Within r2SCAN, Heusler Cu2MnSn (FM configuration) is found to have a largest atomic spin magnetic moment of 3.971 μ_B. When Cu2MnSn (Heusler, Fm-3m) is measured, the ordered moment is 4.1 μB (for Mn). GaAl3As4 (gallium aluminum arsenide) (R3m) (ε_biax = -2% in the (0001) plane) was studied in HSEsol, where its calculated E_g equals 1.8 eV. Experiment gives unstrained Ga0.25Al0.75As (alloy, F-43m) a band gap of 2.0 eV (300 K, indirect, Schottky barrier photoresponse). Within r2SCAN, AuSbAs (P213) is found to have a R(589 nm) of 60.17 %, an index of refraction n for 589 nm light of 3.842, an extinction coefficient at 589 nm of 3.891, an index of refraction n for 193 nm light of 1.138 and an extinction coefficient at 193 nm of 2.003. W2CoPtNi2 (P4mm) was studied in r2SCAN, where its volume per atom equals 13 Å3/atom. orthorhombic SrMoO3 (ε_biax = -1.6% in the (001) plane) was studied in r2SCAN, where its longest Sr bond length in the first coordination shell equals 3.028 Å and its out-of-plane strain normal to (001) equals 1.518 %. Lu4InGaN2 (P-6m2) was studied in PBEsol, where its calculated E_g equals 0.0 eV. NaTaI6 (C2/m) (-1% biaxial strain in the (010) plane) was studied in rev-vdW-DF2, where its volume per atom equals 38 Å3/atom. Within CHGNet 0.3.0 (machine-learned potential), the Ta-Ni-Pt compound TaNiPt (C2/m) is found to have a volume per atom of 15 Å3/atom.